Task: estimate the HSE06 result for a neutral rhodium-on-indium antisite defect (site 3 of 3) in Ca2In8Rh (P4/mmm, tetragonal) (33-atom simulation cell).
Answer: mean density of states in a window of roughly ±0.4 eV centred on E_F 0.354 states/eV per atom

Q: What does r2SCAN-L give for FeO6YZn (P312, trigonal) (remark: doubtful)?
A: The mean density of states in a window of roughly ±0.4 eV centred on E_F is 0.765 states/eV per atom and the electron spin polarization in an energy window around E_F is 1.88 %.

Q: What does optB88-vdW give for a neutral aluminum-on-gold antisite defect (5-fold site) in Al4Au3IrLa2 (P-4m2, tetragonal) (30-atom simulation cell)?
A: The mean density of states in a window of roughly ±0.4 eV centred on E_F is 0.566 states/eV per atom.

Task: estimate the r2SCAN result for a substitutional iron impurity at the nickel site in NiSc3Zn2 (C2/m, monoclinic) (substituted fraction x = 1/4).
Answer: mean density of states in a window of roughly ±0.4 eV centred on E_F 0.656 states/eV per atom

Q: What does r2SCAN+rVV10 give for a neutral boron vacancy (4-fold site) in B4Co4TaY (P4/mmm, tetragonal) (40-atom simulation cell)?
A: The mean density of states in a window of roughly ±0.4 eV centred on E_F is 0.546 states/eV per atom.

Task: estimate the rVV10 result for a substitutional antimony impurity at the tellurium site (site 1 of 2) in Hf4Se8SnTe2 (P3m1, trigonal) (substituted fraction x = 1/6).
Answer: mean density of states in a window of roughly ±0.4 eV centred on E_F 0.198 states/eV per atom

Task: estimate the HSE12s result for a neutral silicon vacancy (6-fold site) in Co6Si4Zr (P-6m2, hexagonal) (33-atom simulation cell).
Answer: mean density of states in a window of roughly ±0.4 eV centred on E_F 0.246 states/eV per atom, electron spin polarization in an energy window around E_F -17.78 %, total spin magnetic moment of the cell 27.07 μB and highest spin moment of any atom 2.036 μB

Q: What does PBEsol give for a substitutional gold impurity at the silver site in AgSn3Zr5 (P63/mcm, hexagonal) (substituted fraction x = 1/4)?
A: The mean density of states in a window of roughly ±0.4 eV centred on E_F is 0.737 states/eV per atom.

Q: What does rMS-RPBEl give for Ga7N3Sb4 (R3, rhombohedral)?
A: The mean density of states in a window of roughly ±0.4 eV centred on E_F is 0.172 states/eV per atom.

Q: What does PBEsol give for a neutral gallium vacancy in BiGa2Sn2 (I4/mmm, tetragonal) (25-atom simulation cell)?
A: The mean density of states in a window of roughly ±0.4 eV centred on E_F is 0.531 states/eV per atom.

Q: What does PBEsol give for Hf3Co2Li3 (P-62m)?
A: The mean density of states in a window of roughly ±0.4 eV centred on E_F is 0.735 states/eV per atom.

Q: What does r2SCAN give for Ni substituting for Fe in LaFeSn3 (I4mm) (1 in 5)?
A: The mean density of states in a window of roughly ±0.4 eV centred on E_F is 0.515 states/eV per atom.